## β-Ga₂O₃ in C2/m, C in an interstitial position (Cᵢ), charge +1, spin 1/2, about C1 symmetry, nucleus: Ga with 6 O at 1.92 to 2.07 Å, 2.68 Å from the atom with the most spin
DD-PBE0 on HSE06 geometries results
remark: this charge is never the stable one
quadrupole coupling eQVzz/h of ⁶⁹Ga: -13.8 MHz
net spin on the atom (in its Voronoi cell): 0.013 electrons

## wurtzite GaN in P63mc, Mn on Ga's site next to Sc on Ga's site, charge -1, spin 5/2, about Cs symmetry, nucleus: Ga with 4 N at 1.90 to 1.96 Å, 3.18 Å from the atom with the most spin, mean of 2 alike
DD-PBE0 on HSE06 geometries results
quadrupole coupling eQVzz/h of ⁶⁹Ga: -12.9 MHz
net spin on the atom (in its Voronoi cell): 0.011 electrons